compound, space group, case, functional, remark, energy of substitution [eV]
HgZnSeTe, Pmm2, "As substituting for Te, 1 in 8", DFT (PBE), -, 0.99
Heusler LuCu2In, Fm-3m, "Ag substituting for In, 1 in 8", SevenNet-0 (machine-learned potential), -, 0.74
germanium (Ge), P4_32_12, "substitutional phosphorus dopant (P_Ge) (site 1 of 2), 1 in every 24 substituted", DFT (PBEsol), doubtful, 0.18
boron nitride (BN), Cmc2_1, "silicon on the nitrogen site (Si_N), 1-in-16 doping, with +1% equibiaxial strain parallel to (11-20)", DFT (PBEsol), -, 11.14
ordered MgZnSi0.5Ge0.5S4, C2/m, "lithium on the zinc site (Li_Zn), 1 in every 4 substituted", r²SCAN+D3(BJ)-ATM, doubtful: it includes the strain energy of another functional's geometry, 0.12
rocksalt scandium mononitride, Fm-3m, "gadolinium on the scandium site (Gd_Sc), 1 in every 16 substituted", MACE-MPA-0 (machine-learned potential), -, 1.38
Cd4HgS5, Cm, "Cl substituting for S (site 3 of 5), 1 in 15", PBE+D3(BJ), doubtful: it includes the strain energy of another functional's geometry, 0.24
K5Te3, P-1, "arsenic on the tellurium site (As_Te) (10-fold site), 1 in every 12 substituted", revPBE, doubtful: it includes the strain energy of another functional's geometry, 2.11
zinc-blende CdSe, F-43m, "Te substituting for Se, 1 in 16", PBE+D3(BJ), doubtful: it includes the strain energy of another functional's geometry, 0.49
ordered In0.25Al0.75P0.25As0.75, Cm, "tin on the indium site (Sn_In), 1 in every 4 substituted", DFT-LDA, doubtful: it includes the strain energy of another functional's geometry, 1.05
GePdPtSi, P2_1/m, "bismuth on the germanium site (Bi_Ge), 1 in every 8 substituted", r2SCAN meta-GGA, doubtful: it includes the strain energy of another functional's geometry, 1.25
HfPtSi2, Pmn21, "Ge substituting for Si (next to 3 Hf, 4 Pt and 3 Si), 1 in 16", rev-vdW-DF2, doubtful: it includes the strain energy of another functional's geometry, 0.55
MoRe3S4Te4, R3m, "bromine on the sulfur site (Br_S) (next to 3 Re), 1 in every 8 substituted", DFT (PBEsol), -, 1.58
SSe5Sn2Ti, P3m1, "chlorine on the selenium site (Cl_Se) (site 5 of 5), 1 in every 20 substituted", r²SCAN+rVV10, doubtful: it includes the strain energy of another functional's geometry, -0.68
AuCdSn2, P-3m1, "indium on the cadmium site (In_Cd), 1 in every 9 substituted", PBE+D3(BJ), doubtful: it includes the strain energy of another functional's geometry, 0.03
MoSSe, P-6m2, "niobium on the molybdenum site (Nb_Mo) (next to 6 S), 1 in every 8 substituted", r²SCAN+D3(BJ), -, -0.96
Al2TaTi, C2/m, "lead on the aluminum site (Pb_Al) (next to 4 Al, 5 Ta and 3 Ti), 1 in every 18 substituted", PET-OMat-S (machine-learned potential), -, 1.97
ordered Si1.5Ge0.5C, I-4m2, "bismuth on the silicon site (Bi_Si) (next to 4 C), 1 in every 15 substituted", r2SCAN meta-GGA, doubtful: it includes the strain energy of another functional's geometry, 3.82
MoS2Te2Ti, P3m1, "antimony on the sulfur site (Sb_S) (next to 3 Mo), 1 in every 8 substituted", r²SCAN+D3(BJ), -, 1.87
ordered ZnGa0.5Al1.5O4, R-3m, "indium on the zinc site (In_Zn), 1 in every 4 substituted", MACE-MPA-0 (machine-learned potential), -, 1.19
CNTi2, P4/mmm, "niobium on the titanium site (Nb_Ti) (next to 2 C and 4 N), 1 in every 16 substituted", r2SCAN meta-GGA, -, 1.29
rock-salt HfN, Fm-3m, "S substituting for N, 1 in 16", DFT (PBE), doubtful: it includes the strain energy of another functional's geometry, 2.94
marcasite-type RuSb2, Pnnm, "Fe substituting for Ru, 1 in 8", PET-OMat-S+D3(BJ) (machine-learned potential), -, 0.54
Cd2MgSe3, P2_1, "indium on the magnesium site (In_Mg), 1 in every 4 substituted", DFT (PBEsol), -, 2.17
ordered Sn1.5Ge1.5N4, P-6, "carbon on the nitrogen site (C_N) (next to 3 Sn), 1 in every 16 substituted", DFT (PBEsol), -, 2.82
ordered Cd0.75Zn0.25Se0.75Te0.25, P3m1, "chlorine on the tellurium site (Cl_Te), 1 in every 4 substituted", MACE-MPA-0 (machine-learned potential), -, -0.15
AlInGa2S6, R3, "Ge substituting for Ga (site 1 of 2), 1 in 6", DFT-LDA, doubtful: it includes the strain energy of another functional's geometry, 1.26
BaO9Sr2Ti3, P-3m1, "antimony on the titanium site (Sb_Ti) (site 1 of 2), 1 in every 9 substituted", r2SCAN meta-GGA, -, 6.24
HfN3TiZr, P3m1, "boron on the nitrogen site (B_N) (next to 3 Hf and 3 Zr), 1 in every 12 substituted", MACE-MPA-0 (machine-learned potential), -, 1.98
C3NbSi2, P3m1, "phosphorus on the carbon site (P_C) (next to 1 Nb and 3 Si), 1 in every 12 substituted", DFT (PBEsol), -, -0.19
ScAlO3, R3c, "In substituting for Al, 1 in 8", DFT (PBE), doubtful: it includes the strain energy of another functional's geometry, 4.45
ordered W0.5Mo0.5SSe, P-6m2, "niobium on the molybdenum site (Nb_Mo), 1 in every 4 substituted", DFT-LDA, doubtful: it includes the strain energy of another functional's geometry, -0.79